We ran r2SCAN + one-dimensional multiphonon theory with HSE06 coupling on Ni on In's site in bixbyite In2O3 (space group Ia-3) (on the In site with 6 O neighbours at a mean 2.18 Å, net spin 0 μB at charge +1 and 1 μB at charge 0) (remark: other routes probably dominate; depends on where the coupling is taken; such values missed their lab check badly, and real capture can be far faster) and found that its σn(T = 300 K) for direct multiphonon capture of an electron at a defect of charge +1 is 7.1e-15 cm².
When the reaction BCl* → B* + Cl* on Ir(111) is calculated with harmonic transition-state theory on optB88-vdW//rev-vdW-DF2 (remark: the same calculation in rev-vdW-DF2 missed its lab check on barriers), the log10 kf(200 °C) in s⁻¹ is -1.4, the log10 kf(300 °C) in s⁻¹ is 1.0, the log10 kf(400 °C) in s⁻¹ is 2.7 and the log10 of the site-normalized backward rate constant in s⁻¹ at unit coverages, 300 °C is 7.7.
When Ni on Ge's site at the 30° Shockley partial in Ge (space group Fd-3m) (Burgers vector 1/6⟨112⟩, line along ⟨110⟩, glide plane (111), core structure: glide set, with its core atoms paired along the line, one defect per 16.1 Å of line) is calculated with dielectric-dependent r2SCAN hybrid on r2SCAN geometries (remark: the same calculation in r2SCAN missed its lab check in Si; an electronic state is unsure), the dislocation binding energy with the Fermi level at the middle of the band gap, positive if attractive, defect charge -1 in the bulk and -2 at the dislocation core is 0.75 eV.
When the gas-phase reaction Sn(SiH3)Cl3 → SnCl3 + SiH3 is calculated with CCSD(T)//PBE0-D3(BJ), the bond dissociation enthalpy at 298 K is 271.1 kJ/mol.
We ran r2SCAN+rVV10 on adsorption of H2O on fluorinated anatase TiO2(101) bearing 5.2 terminal and 5.2 bridging F per nm² (molecular adsorbate, areal density 0.86 nm⁻²) (remark: not checked against measurements) and found that its adsorption energy (negative if bound) is -0.39 eV.
We ran DFT (LDA) on antipolar orthorhombic (Pbca) ZrO2 doped with 18.8 cat.% Ge (zero pressure, one Zr26Ge6O64 SQS) (remark: not checked against measurements; the monoclinic phase is strongly distorted) and found that its energy relative to the monoclinic phase is 76.1 meV per formula unit.
We ran ωB97M-V/SMD//B3LYP-D4 on F⁻ attack on a Si(OH)3-OSi(OH)3 cluster representing SiO2 with Si–O bond rupture in aqueous medium (extra explicit waters: 3, etchant: 1 M, mechanism: associative) (remark: this method missed its lab check) and found that its free energy of activation ΔG_act (25 °C, max. rise from reactants or any prior minimum) is 54.3 kJ/mol, its common logarithm of the transition-state theory (TST) rate per bond per second in 1 molar etchant at 25 °C is 3.3 and its Eyring log(k2/M⁻¹ s⁻¹) per bond at 25 °C and infinite dilution is 4.1.
When the band of the rock of CH3 bonded to Si (the lower in wavenumber of 2 such; one mode per cell) at the reacting site after the step O-H* + SiMe2(NMe2)2 → O-SiMe2(NMe2)* + HNMe2 on hydroxylated monoclinic HfO2(-111), with 2.3 terminal OH and 2.3 bridging OH per nm² (1.3 nm² cell) is calculated with r2SCAN+rVV10 (remark: not checked against measurements; the product may have lower forms), the integrated IR absorption intensity per cell, polarised along the surface normal is 0.0 km/mol.